PW6B95-D3(BJ)//ωB97X-D3(BJ) gives the reactant complex of the gas-phase abstraction SiH4 + O → SiH3 + OH (triplet) (remark: not checked against measurements) an enthalpy at 298 K relative to the separated reactants of -2.3 kJ/mol. r²SCAN+rVV10//rev-vdW-DF2 predicts that the reaction CH2NH2* → CHNH2* + H* on Si-terminated Mo3Si(110) (remark: the same calculation in rev-vdW-DF2 missed its lab check) has an activation barrier from the adsorbed reactant of 1.00 eV. HSE06 ΔSCF on r²SCAN+rVV10 geometries gives an F atom (bonded to Si of the surface; one of 2 alike) of reacted F2 (split into 2 × F (on Si)) on F–Si(100)(2×1) with one Si–F bond per dimer atom (surface coverage 0.85 nm⁻²) (remark: not checked against measurements; other products may be lower) a core-level F 1s binding-energy shift (relative to F bonded to F in gaseous F2) of -4.66 eV. ωB97M-V//ωB97X-D3(BJ) predicts that the gas-phase dissociation Zn(OH)(iPr-amd)⁻ → Zn(OH) + iPr-amd⁻ (iPr-amd: N,N'-diisopropylacetamidinato) (remark: not checked against measurements; the ion is at best metastable; a dipole-bound anion wouldn't show in this basis) has a dissociation energy at 0 K of 1.61 eV. rev-vdW-DF2 predicts that near-surface diffusion of H deeper into Co/Si-terminated CoSi(100) (adsorbed hydrogen at 10.3 atoms per nm² (8 per cell), only the most loosely bound atom leaving the adlayer, from its most favorable surface site to its most favorable site at most 2.15 Å below the surface) (remark: not checked against measurements; metastable, as a structure with two adatoms bonded lies lower; rough, as the saddle is mainly a motion of other atoms) has a zero-point correction to the barrier of -0.03 eV and a rate prefactor (300 °C) of 5.2e+12 s⁻¹. r2SCAN meta-GGA predicts that the phosphorus-oxygen pair (P_Si–O_C) in 4H-SiC (4H polytype, charge +1, Cs symmetry, atom: the defect's P, with 3 C as neighbours) has an on-site force constant (stiffest axis, with all other atoms held) of 23.8 eV/Å², an on-site force constant (middle axis, with all other atoms held) of 21.5 eV/Å² and an on-site force constant (softest axis, with all other atoms held) of 17.4 eV/Å². ωB97M-V//ωB97X-D3(BJ) predicts that the gas-phase reaction H2O + Si(NH2)(OSiH3)3 → NH3 + Si(OH)(OSiH3)3 (second reactant: a molecular model of an amino group on oxide; surface modeled: silicon oxynitride) has a Eckart tunneling factor at the highest transition state (100 °C) of 1, a Eckart tunneling factor at the highest transition state (200 °C) of 1, a Eckart tunneling factor at the highest transition state (300 °C) of 1 and a Eckart tunneling factor at the highest transition state (400 °C) of 1. r²SCAN+rVV10 gives wurtzite GaN with charge-compensating vacancies on 4.17% of cation sites and 4.17% of N sites (stress-free conditions, Ga₄₆N₄₆ computational cell, concerted polarization reversal of the whole cell via the layered hexagonal geometry) (remark: not checked against measurements) a switching barrier of 369.4 meV per formula unit and an energy of the reversed state relative to the start, with the dopants left in place of 0.1 meV per formula unit.